Si at the (202̄1)[12̄10] symmetric tilt boundary in hexagonal close-packed Ru, substituted for Ru, areal solute concentration 1.39 atoms/nm² by r²SCAN -> minimum Si-Ru distance 2.39 Å, q_Bader(Si solute) 0.48 e, solute-induced expansion normal to the boundary (relative to the clean boundary) -0.02 Å